- carbon-doped oxide (SiCOH) with one CH3 for every three Si (amorphous Si₃₀C₁₀O₅₅H₃₀ model), reaction Si-CH3 + H2S → Si-SH + CH4 of one molecule with one Si-CH3 bond, lowest found in a search over such bonds: PBE0-D3(BJ) on r²SCAN+rVV10 geometries (remark: the same calculation in r2SCAN+rVV10 missed its lab check on reaction energies; the glass is a bond-switching model) reaction energy (from the free gas and the empty glass, with the by-product removed to the gas, negative if favourable) -0.70 eV
- clean Mo(110), band of the wag of H bonded to B and Mo (2 modes per cell) at the reacting site after the step BH3 → BH2* + H*, 1.1 nm² cell: r²SCAN+rVV10 (remark: not checked against measurements; the product may have lower forms) infrared intensity (per cell, field normal to the surface) 0.0 km/mol
- complex of one nitrogen vacancy and 2 hydrogen atoms near the interface of Si₃N₄ on the polar surfaces of GaN, 5.1 Å into the amorphous Si3N4 from interface 1, the Ga face, (0001), of GaN against Si3N4: r2SCAN (remark: one site in one model; includes a wider rearrangement of the stack; the passivant doesn't stay bonded at the defect; not checked against measurements) binding energy (positive if bound) relative to 2 separate atoms of interstitial H 1.8 Å into the amorphous Si3N4 (Fermi level at mid-gap of GaN) -2.44 eV, binding energy (positive if bound) relative to 2 separate atoms of interstitial H 1.8 Å into the amorphous Si3N4 (Fermi level at the CBM of GaN) -0.80 eV
- aqueous-phase Hf–N bond scission by F⁻ in the model cluster HfF₃-NH₂ for the oxidised surface of hafnium nitride, 3 further explicit waters, etchant at 1 mol/L, a path on which the metal first binds the new group: PBE0-D3(BJ)/SMD//B3LYP-D4 (remark: this method missed its lab check; the metal has fewer neighbors than in many solids, so may react far more easily than its film; the metal may hold too few waters; ωB97M-V's barriers on metals are below measured ones) Gibbs energy barrier at 25 °C (largest rise from the reactants or any minimum reached first) 56.0 kJ/mol, log10 of the Eyring rate per bond in s⁻¹ (25 °C, 1 mol/L of etchant) 3.0
- gaseous Sc(OEt)3, name: triethoxoscandium: binary-encounter-Bethe (BEB) theory on Hartree-Fock orbitals with an ωB97M-V threshold (remark: not checked against measurements) peak total electron-impact ionization cross section 23.9 Å², electron energy at the peak of the ionization cross section 82 eV
- Si-H bond oxidation by H₂O₂ together with NH₃ in water, with the Si(OSiH₃)₂(SiH₃)-H cluster representing silicon's native oxide, 3 further explicit waters, etchant at 1 mol/L, its parts already together, multistep oxidation: ωB97M-V/SMD//B3LYP-D4 (remark: this method missed its lab check; probably too high, as this functional overestimates saddles with a long O-O bond) electronic energy of the second transition state relative to the separated reactants (H-O forms, Si-H breaks, O-O breaks and H transfer) 11.6 kJ/mol
- the hcp Ru(0001) / CsCl-type OsAl(110) junction, listed from the bottom up, matched at 10:5 surface cells, strained by up to 2.4%, close-packed rows parallel: PBEsol + Landauer transport (remark: the same calculation in r2SCAN missed its lab check on sharp joins of pure metals; an idealized interface) specific resistance 1.01 fΩ m², mean electron reflection probability (incident from the lower Ru) 64.1 %, mean electron reflection probability (incident from the upper OsAl) 56.5 %, Landauer conductance per area 0.5976 ×10¹⁵ S/m²
- Si-I, C-Cl pair (C_Si–Clᵢ), net spin 0 μB at charge +1 and 1 μB at charge 0: r2SCAN (remark: such values missed their lab check) relaxation energy (charge +1, from the geometry of charge 0) 0.17 eV, Huang Rhys factor (charge +1, from the geometry of charge 0) 6.3, effective phonon energy (charge +1, along the +1/0 configuration coordinate) 28 meV, effective phonon energy (charge 0, along the +1/0 configuration coordinate) 22 meV, emission width at 0 K (hole capture at charge 0) 0.16 eV
- single Ta adatom on Cu(100) with both in-plane lattice constants reduced by 3%: RPBE (remark: not checked against measurements; functionals disagree on its spin) hopping diffusion barrier in the easiest direction 0.690 eV, barrier for exchange with a surface atom 0.493 eV
- [Ni(C₂H₃N₃)₂(H₂O)₄]²⁺(aq) ⇌ [Ni(C₂H₂N₃)(C₂H₃N₃)(H₂O)₄]⁺(aq) + H⁺(aq), ligand, in any protonation state: 1,2,4-triazole: PBE0-D3(BJ)/SMD//B3LYP-D4 with no outer waters and a literature proton hydration energy (remark: the same calculation in ωB97M-V/SMD missed its lab check; the method's mean absolute error on like measurements is 4.1 log units) pKa at 25 °C 7.3
- hcp Ru(0001)–H–Ru(0001) junction with 3.5 H atoms per nm², listed from the bottom up, close-packed rows parallel: r²SCAN + Landauer transport (remark: this method missed its lab check on sharp joins of pure metals; an idealized interface) specific resistance 0.0366 fΩ m², mean electron reflection probability 5.81 %, Landauer conductance per area 1.588 ×10¹⁵ S/m²
- non-crystalline In-Ga oxide of metal composition In:Ga = 3:1, O atom (bonded to 3 In and 1 Ga; 4.00 Å from the defect) at interstitial H (charge -1; as H on metal; nearest metals Ga at 1.7 Å, In at 2.3 Å, Ga at 2.9 Å, Ga at 3.2 Å and In at 3.3 Å): LAK on r²SCAN geometries (remark: such values missed their lab check; a learned potential made the glass; usually not the lowest form at this charge) quadrupole coupling C_Q of ¹⁷O -2.45 MHz